Q: What does GGA-PBEsol give for MnCoPd3Ni3 [P-4m2] (-1% uniaxial strain along [001])?
A: The density of states within about 0.2 eV of the Fermi energy is 1.097 states/eV per atom, the spin polarization ratio near the Fermi energy is -68.78 %, the largest local magnetic moment (spin contribution) is 3.680 μB, the strain energy E_s is 0.572 meV per atom and the uniaxial stress (tension positive) is -1.525 GPa.